Computed values

According to DFT-r2SCAN, orthorhombic ordered ScGa₀.₅Al₀.₅ (Pmma, No. 51) has an interband imaginary permittivity ε″ at 3 eV of 14 and an interband imaginary permittivity ε″ at 5 eV of 7.3. According to DFT-r2SCAN, tetragonal BaAg₂Al₂ (I4/mmm, No. 139) has an interband imaginary permittivity ε″ at 3 eV of 7.5 and an interband imaginary permittivity ε″ at 5 eV of 3.8. At the DFT-r2SCAN level, La2C3 (I-43d) shows an interband imaginary permittivity ε″ at 3 eV of 3.7 and an interband imaginary permittivity ε″ at 5 eV of 6.3. According to DFT-r2SCAN, Y2Ni4AgGe3 (P-4m2) has an interband imaginary permittivity ε″ at 3 eV of 8.2 and an interband imaginary permittivity ε″ at 5 eV of 7.1.